Computed values

formula, symmetry, case, method, remark, result
Ta3Co2Ga2, "I4/mmm, No. 139", -, r2SCAN, -, bulk modulus 170 GPa
Ti2W8Se13S16, "P-1, No. 2", -, r2SCAN+rVV10, -, ΔEf -0.7 eV/atom
CuUVO6, "P2_1/c, No. 14", -, DD-r2SCANH with spin-orbit coupling, -, calculated energy gap 2.4 eV
Ba2SrB2N4, Fd-3m, (100) surface, r2SCAN, may be polar, surface energy per unit area 1.3 J/m2
SrRhGe3, "I4mm, No. 107", (103) facet, r2SCAN, -, surface energy per unit area 1.0 J/m2
Zr32N43, "P-1, No. 2", -, r2SCAN, -, calculated energy gap 0.0 eV
Na2B5C2N3, "C2/c, No. 15", -, r2SCAN, -, bulk modulus 113 GPa
Ca2Ag3AuZr2O8, "P2, No. 3", -, HSE06, -, calculated energy gap 3.5 eV
ScTi2B6, "R-3m, No. 166", -, r2SCAN, -, bulk modulus 237 GPa
Ti5N6H2, "R-3m, No. 166", (0001) facet, r2SCAN, -, surface energy per unit area 0.1 J/m2
Sr2InRuO6, "Cm, No. 8", -, r2SCAN, -, density ρ 5.91 g/cm^3; energy relative to the most stable decomposition products 55 meV per atom; cohesive energy per atom 5.10 eV/atom
LiZnIn7Te8, "R3m, No. 160", -, r2SCAN+rVV10, -, bulk modulus 24 GPa